Computed values

With optB88-vdW, we obtain for TaMoS4 (P-6m2) a DOS near E_F (about ±0.4 eV) of 0.335 states/eV per atom.
Calculations on Ga4TeSe3 (P3m1) with PBE+D3(BJ) yield a unit cell dimension a of 3.862 Å and a cell length c of 15.99 Å.
With PET-OMat-S (machine-learned potential), we obtain for Co2Fe2Mn (C2/m, No. 12) a lowest zone-center optical phonon frequency (negative if imaginary) of 198.3 cm-1.
Calculations on a (001)-oriented surface of MnP-type nickel germanide (film 5.7 angstroms in thickness) with r²SCAN yield a surface energy of 1.50 J m-2.
With PBE+D3(BJ), we obtain for HfSSe (C2/m, No. 12) (remark: doubtful: it relaxed to a cell whose proportions differ from the given one's by over 8%) a mean atomic volume of 22.9 Å3/atom.
Calculations on a free-standing 2D crystal of Sb2Se2Te (R-3m, No. 166) (3-layer stack) with MACE-MPA-0+D3(BJ) (machine-learned potential) yield a cleavage energy E_cl of 0.44 J m-2.
With HSE06@PBE, we obtain for a (001)-oriented surface of β-NOTa (film 10.1 angstroms in thickness) a calculated band gap of 3.10 eV. Experiment gives bulk NOTa (P21/c) a band gap of 2.4 eV.
With r²SCAN+D3(BJ), we obtain for a free-standing 2D crystal of α-magnesium dichloride (3-layer stack) a cleavage energy E_cl of 0.21 J m-2.
With PBEsol, we obtain for a (100)-oriented surface of AsNbSi (P4/nmm, No. 129) (film 6.9 angstroms in thickness) a DOS near E_F (about ±0.2 eV) of 0.607 states/eV per atom.
Calculations on a neutral Se vacancy (VSe) (site 2 of 6) in a sheet of Bi3SbSe6 (20-atom supercell) with HSE06@PBE (remark: doubtful) yield an EA of 4.45 eV.
Calculations on BiSbSeTe2 (R3m, No. 160) with HSE06@PBE (remark: doubtful: the step to a band edge, which was taken from another method's bands, may not hold here) yield a calculated band gap of 0.00 eV.
With HSE06, we obtain for FeTeS (Pmn21) a calculated E_g^dir of 1.446 eV.
Calculations on a (001)-oriented surface of Co2FePd2 (C2/m, No. 12) (film 10.4 angstroms in thickness) with PET-OMat-S (machine-learned potential) yield a surface energy of 1.80 J m-2.
With PET-OMat-S (machine-learned potential), we obtain for a (110)-oriented surface of Re2W5 (C2/m, No. 12) (film 4.3 angstroms in thickness) a surface energy of 3.07 J m-2.
With MS2, we obtain for a (001)-oriented surface of cubic silicon diphosphide (film 8.5 angstroms in thickness) a DOS near E_F (about ±0.2 eV) of 0.036 states/eV per atom.
With PBE, we obtain for Sn on the Bi site (SnBi) in BiLa4Sb3 (Pm-3m, No. 221) (1/4 substitution) a ΔE_sub of 1.09 eV.
Calculations on AlBN2 (Imm2, No. 44) with r²SCAN (remark: doubtful: it includes the strain energy of another functional's geometry) yield a heat of formation of -1.05 eV/atom.
Calculations on a (11-20)-oriented surface of Al2NP (P3m1, No. 156) (film 3.5 angstroms in thickness) with PBE yield a surface energy of 0.34 J m-2.
With PET-OMat-S (machine-learned potential), we obtain for a neutral Si interstitial (Si_i) in GeSi5 (P3m1, No. 156) (24-atom supercell, Ge-rich conditions) an energy of formation of 3.56 eV.
Calculations on the (001) surface of TiGeSi (C2/c) (8.6 Å film) with PBE yield a DOS near E_F (about ±0.2 eV) of 0.854 states/eV per atom.
Calculations on AlGaP2 (P-4m2) with PBE yield a theoretical density of 3.153 g/cm³, a mean distance to the closest neighbouring atom of 2.383 Å, a mean Al–neighbor distance (4 nearest neighbors) of 2.381 Å and a mean Ga–neighbor distance (4 nearest neighbors) of 2.389 Å.
Calculations on lutetium nickel borocarbide (I4/mmm, No. 139) with PBEsol yield a unit cell dimension a of 3.431 Å and a cell length c of 10.47 Å. As measured, it has a = 3.472 Å (298 K).
With PBEsol, we obtain for a (110)-oriented surface of AuIrNi2 (Pmmm, No. 47) (film 6.5 angstroms in thickness) a total magnetic moment per atom of 0.38 Bohr magnetons per atom.
With rev-vdW-DF2, we obtain for a free-standing 2D crystal of boron phosphide (P63/mmc, No. 194) (2-layer stack) an IP of 5.34 eV.